Li6O2Te (Pnma) by hybrid DFT (HSE06) -> calculated least direct gap 4.64 eV